Calculated properties

Crystal  Space group  Functional  Remark  Result
orthorhombic UK<sub>2</sub>Cl<sub>5</sub>  Pnma, no. 62  r2SCAN+U  -  average K Bader charge 0.87 e; average U Bader charge 2.14 e; average Cl Bader charge -0.78 e
tetragonal NbHfN  P4/nmm, no. 129  r²SCAN  metallic, and in good metals electrons carry most of the heat  K/μ 1.85; longitudinal speed of sound 5.80 km/s; shear wave velocity 3.25 km/s; Debye velocity 3.62 km/s; Debye characteristic temperature 446 K; κ<sub>min</sub> 1.2 W m⁻¹ K⁻¹